Task: estimate the r2SCAN+rVV10 result for Gd-155 Moessbauer spectrometry of GdYI₆ (space group C2, No. 5).
Answer: Gd IS (vs. SmPd₃ source) 0.53 mm/s, gadolinium nuclear quadrupole coupling e²Qq 0.05 mm/s, zz component of the Gd electric-field-gradient tensor in its principal axis system 0.125 ×10²¹ V/m² and Gd-site field-gradient asymmetry parameter 0.61

Q: What does r²SCAN give for the 155Gd Mössbauer spectrum of GdIn3S6 (space group P21/m)?
A: The Gd IS (vs. SmPd₃ source) is 0.58 mm/s, the gadolinium nuclear quadrupole coupling e²Qq is 2.31 mm/s, the zz component of the Gd electric-field-gradient tensor in its principal axis system is 5.26 ×10²¹ V/m² and the Gd-site field-gradient asymmetry parameter is 0.67.

Q: What does r²SCAN give for the 155Gd Mössbauer spectrum of Gd2Re3B6 (space group C2/c)?
A: The Gd IS (vs. SmPd₃ source) is 0.51 mm/s, the gadolinium nuclear quadrupole coupling e²Qq is -7.14 mm/s, the zz component of the Gd electric-field-gradient tensor in its principal axis system is -16.2 ×10²¹ V/m² and the Gd-site field-gradient asymmetry parameter is 0.88.

Q: What does r²SCAN give for Gd-155 Moessbauer spectrometry of Ca₂GdTaO₆ (space group Pc, No. 7)?
A: The Gd IS (vs. SmPd₃ source) is 0.54 mm/s, the gadolinium nuclear quadrupole coupling e²Qq is -8.14 mm/s, the zz component of the Gd electric-field-gradient tensor in its principal axis system is -18.5 ×10²¹ V/m² and the Gd-site field-gradient asymmetry parameter is 0.96.

Q: What does r²SCAN give for Gd-155 Moessbauer spectrometry of GdZn₃N₃ (space group P6₃/mmc, No. 194)?
A: The Gd IS (vs. SmPd₃ source) is 0.43 mm/s, the gadolinium nuclear quadrupole coupling e²Qq is 0.05 mm/s, the zz component of the Gd electric-field-gradient tensor in its principal axis system is 0.118 ×10²¹ V/m² and the Gd-site field-gradient asymmetry parameter is 0.11.

Q: What does r²SCAN give for Gd-155 Moessbauer spectrometry of GdPtF₇ (space group P2₁/c, No. 14)?
A: The Gd IS (vs. SmPd₃ source) is 0.63 mm/s, the gadolinium nuclear quadrupole coupling e²Qq is -4.64 mm/s, the zz component of the Gd electric-field-gradient tensor in its principal axis system is -10.5 ×10²¹ V/m² and the Gd-site field-gradient asymmetry parameter is 0.23.

Q: What does r²SCAN give for Gd-155 Moessbauer spectrometry of GdZnSn₂ (space group P4/nmm, No. 129)?
A: The Gd IS (vs. SmPd₃ source) is 0.61 mm/s, the gadolinium nuclear quadrupole coupling e²Qq is 0.75 mm/s, the zz component of the Gd electric-field-gradient tensor in its principal axis system is 1.71 ×10²¹ V/m² and the Gd-site field-gradient asymmetry parameter is 0.01.

Task: estimate the r²SCAN result for Gd-155 Moessbauer spectrometry of PbFCl-type GdOCl.
Answer: Gd IS (vs. SmPd₃ source) 0.54 mm/s, gadolinium nuclear quadrupole coupling e²Qq 4.88 mm/s, zz component of the Gd electric-field-gradient tensor in its principal axis system 11.1 ×10²¹ V/m² and Gd-site field-gradient asymmetry parameter 0.00

Q: What does r2SCAN+rVV10 give for the 155Gd Mössbauer spectrum of GdPdBi (space group F-43m)?
A: The Gd IS (vs. SmPd₃ source) is 0.43 mm/s, the gadolinium nuclear quadrupole coupling e²Qq is -0.03 mm/s, the zz component of the Gd electric-field-gradient tensor in its principal axis system is -0.069 ×10²¹ V/m² and the Gd-site field-gradient asymmetry parameter is 0.00.

Task: estimate the r2SCAN+rVV10 result for Gd-155 Moessbauer spectrometry of Na₃GdI₃Br₃ (space group R3, No. 146).
Answer: Gd IS (vs. SmPd₃ source) 0.54 mm/s, gadolinium nuclear quadrupole coupling e²Qq 0.18 mm/s, zz component of the Gd electric-field-gradient tensor in its principal axis system 0.40 ×10²¹ V/m² and Gd-site field-gradient asymmetry parameter 0.00

Q: What does r2SCAN+rVV10 give for Gd-155 Moessbauer spectrometry of Ba₂GdInS₅ (space group Cmc2₁, No. 36)?
A: The Gd IS (vs. SmPd₃ source) is 0.49 mm/s, the gadolinium nuclear quadrupole coupling e²Qq is -2.04 mm/s, the zz component of the Gd electric-field-gradient tensor in its principal axis system is -4.63 ×10²¹ V/m² and the Gd-site field-gradient asymmetry parameter is 0.88.

Task: estimate the r²SCAN result for Gd-155 Moessbauer spectrometry of GdCrB₄ (space group Pbam, No. 55).
Answer: Gd IS (vs. SmPd₃ source) 0.48 mm/s, gadolinium nuclear quadrupole coupling e²Qq -2.32 mm/s, zz component of the Gd electric-field-gradient tensor in its principal axis system -5.27 ×10²¹ V/m² and Gd-site field-gradient asymmetry parameter 0.77